Formula; Symmetry; Theory; Result
Cs2PoF7; C2/c; r2SCAN; "Cs-site Vzz -5.03 ×10²¹ V/m²; EFG asymmetry (Cs) 0.96; magnitude of the Cs quadrupole coupling constant 0.417 MHz; position of the highest-frequency peak in the cesium NQR spectrum 0.080 MHz; Po-site Vzz 14.1 ×10²¹ V/m²; EFG asymmetry (Po) 0.47"
La5ZnGa4; P4/mmm; r2SCAN; "Zn-site Vzz 1.31 ×10²¹ V/m²; EFG asymmetry (Zn) 0.00; magnitude of the Zn quadrupole coupling constant 3.86 MHz; position of the highest-frequency peak in the zinc NQR spectrum 1.16 MHz"
Ca8LaPd6; R-3; r2SCAN; "La-site Vzz 3.90 ×10²¹ V/m²; EFG asymmetry (La) 0.00; magnitude of the La quadrupole coupling constant 19.4 MHz; position of the highest-frequency peak in the lanthanum NQR spectrum 4.16 MHz; Pd-site Vzz 7.01 ×10²¹ V/m²; EFG asymmetry (Pd) 0.48"
ThCoGa4; Cmcm; r2SCAN; "Th-site Vzz 20.1 ×10²¹ V/m²; EFG asymmetry (Th) 0.38; magnitude of the Th quadrupole coupling constant 1508 MHz; position of the highest-frequency peak in the thorium NQR spectrum 440 MHz; Co-site Vzz -2.46 ×10²¹ V/m²; EFG asymmetry (Co) 0.18"
CaGaAl; P4/nmm; r2SCAN; "Ca-site Vzz 0.20 ×10²¹ V/m²; EFG asymmetry (Ca) 0.00; magnitude of the Ca quadrupole coupling constant 0.196 MHz; position of the highest-frequency peak in the calcium NQR spectrum 0.042 MHz; Ga-site Vzz -0.21 ×10²¹ V/m²; EFG asymmetry (Ga) 0.00"
Y2ZrNi2; Immm; r2SCAN; "Y-site Vzz -1.21 ×10²¹ V/m²; EFG asymmetry (Y) 0.32; Zr-site Vzz 7.42 ×10²¹ V/m²; EFG asymmetry (Zr) 0.39; magnitude of the Zr quadrupole coupling constant 31.6 MHz; position of the highest-frequency peak in the zirconium NQR spectrum 9.20 MHz"
FeAuF6; R-3; r2SCAN+U; "Fe-site Vzz -0.61 ×10²¹ V/m²; EFG asymmetry (Fe) 0.00; F-site Vzz 17.0 ×10²¹ V/m²; EFG asymmetry (F) 0.24"
Ce2GeAt2; P-3m1; r2SCAN+rVV10; "Ge-site Vzz 0.37 ×10²¹ V/m²; EFG asymmetry (Ge) 0.34; magnitude of the Ge quadrupole coupling constant 1.75 MHz; position of the highest-frequency peak in the germanium NQR spectrum 0.289 MHz; At-site Vzz 6.51 ×10²¹ V/m²; EFG asymmetry (At) 0.01"
C13H14BrCuN3O6; P-1; r2SCAN+rVV10; "Cu-site Vzz -4.90 ×10²¹ V/m²; EFG asymmetry (Cu) 0.22; magnitude of the Cu quadrupole coupling constant 26.0 MHz; position of the highest-frequency peak in the copper NQR spectrum 13.1 MHz; Br-site Vzz 74.4 ×10²¹ V/m²; EFG asymmetry (Br) 0.10"
Y2SnS; R3m; r2SCAN; "Sn-site Vzz -30.5 ×10²¹ V/m²; EFG asymmetry (Sn) 0.00; S-site Vzz -0.17 ×10²¹ V/m²; EFG asymmetry (S) 0.00; magnitude of the S quadrupole coupling constant 0.292 MHz; position of the highest-frequency peak in the sulfur NQR spectrum 0.146 MHz"
La2Rh3IrGe4; P-4m2; r2SCAN; "La-site Vzz -6.57 ×10²¹ V/m²; EFG asymmetry (La) 0.10; magnitude of the La quadrupole coupling constant 32.7 MHz; position of the highest-frequency peak in the lanthanum NQR spectrum 7.01 MHz"
CaAu2Bi2; P21/m; r2SCAN+rVV10; "Ca-site Vzz -1.04 ×10²¹ V/m²; EFG asymmetry (Ca) 0.76; magnitude of the Ca quadrupole coupling constant 1.02 MHz; position of the highest-frequency peak in the calcium NQR spectrum 0.206 MHz"
Ba2AgGa; P4/mmm; r2SCAN; "Ba-site Vzz -3.93 ×10²¹ V/m²; EFG asymmetry (Ba) 0.34; magnitude of the Ba quadrupole coupling constant 22.4 MHz; position of the highest-frequency peak in the barium NQR spectrum 11.4 MHz; Ag-site Vzz 1.24 ×10²¹ V/m²; EFG asymmetry (Ag) 0.00"
Y2Pt4InGe3; P-4m2; r2SCAN; "Y-site Vzz 3.68 ×10²¹ V/m²; EFG asymmetry (Y) 0.43; In-site Vzz -9.82 ×10²¹ V/m²; EFG asymmetry (In) 0.00; magnitude of the In quadrupole coupling constant 183 MHz; position of the highest-frequency peak in the indium NQR spectrum 30.5 MHz"
Ba2CaPdO6; Fm-3m; r2SCAN; "Ba-site Vzz -0.01 ×10²¹ V/m²; Ca-site Vzz 0.00 ×10²¹ V/m²; O-site Vzz 8.79 ×10²¹ V/m²; EFG asymmetry (O) 0.01; magnitude of the O quadrupole coupling constant 5.44 MHz; position of the highest-frequency peak in the oxygen NQR spectrum 1.63 MHz"
AcPdSi3; I4mm; r2SCAN; "Ac-site Vzz 6.41 ×10²¹ V/m²; EFG asymmetry (Ac) 0.00; Pd-site Vzz -0.63 ×10²¹ V/m²; EFG asymmetry (Pd) 0.00; magnitude of the Pd quadrupole coupling constant 10.1 MHz; position of the highest-frequency peak in the palladium NQR spectrum 3.04 MHz"
CeAuAl; Pnma; r2SCAN; "Al-site Vzz 1.21 ×10²¹ V/m²; EFG asymmetry (Al) 0.34; magnitude of the Al quadrupole coupling constant 4.28 MHz; position of the highest-frequency peak in the aluminum NQR spectrum 1.26 MHz"
HfRhCuZn; I-4m2; r2SCAN; "Cu-site Vzz -1.02 ×10²¹ V/m²; EFG asymmetry (Cu) 0.00; magnitude of the Cu quadrupole coupling constant 5.42 MHz; position of the highest-frequency peak in the copper NQR spectrum 2.71 MHz; Zn-site Vzz 0.12 ×10²¹ V/m²; EFG asymmetry (Zn) 0.00"
Nb4Cr2C3P3; C2/c; r2SCAN; "Cr-site Vzz -1.23 ×10²¹ V/m²; EFG asymmetry (Cr) 0.19; magnitude of the Cr quadrupole coupling constant 4.47 MHz; position of the highest-frequency peak in the chromium NQR spectrum 2.25 MHz"
C13H13ClN2O; P-1; r2SCAN+rVV10; "O-site Vzz -14.3 ×10²¹ V/m²; EFG asymmetry (O) 0.82; magnitude of the O quadrupole coupling constant 8.87 MHz; position of the highest-frequency peak in the oxygen NQR spectrum 2.42 MHz; Cl-site Vzz -1.29 ×10²¹ V/m²; EFG asymmetry (Cl) 0.73"
Hf3CoCu2Al3; P-62m; r2SCAN; "Al-site Vzz -0.97 ×10²¹ V/m²; EFG asymmetry (Al) 0.06; magnitude of the Al quadrupole coupling constant 3.43 MHz; position of the highest-frequency peak in the aluminum NQR spectrum 1.03 MHz"
Cs3RbAg2F9; P-3m1; r2SCAN; "Rb-site Vzz -4.63 ×10²¹ V/m²; EFG asymmetry (Rb) 0.29; magnitude of the Rb quadrupole coupling constant 14.9 MHz; position of the highest-frequency peak in the rubidium NQR spectrum 7.58 MHz; Ag-site Vzz -11.3 ×10²¹ V/m²; EFG asymmetry (Ag) 0.09"
Li2LaAtO6; R-3; r2SCAN; "Li-site Vzz 0.168 ×10²¹ V/m²; EFG asymmetry (Li) 0.00; magnitude of the Li quadrupole coupling constant 0.163 MHz; position of the highest-frequency peak in the lithium NQR spectrum 0.081 MHz; La-site Vzz -19.0 ×10²¹ V/m²; EFG asymmetry (La) 0.00"
Y2ZnTiO6; P21/c; r2SCAN; "Ti-site Vzz 1.41 ×10²¹ V/m²; EFG asymmetry (Ti) 0.89; magnitude of the Ti quadrupole coupling constant 8.41 MHz; position of the highest-frequency peak in the titanium NQR spectrum 1.65 MHz"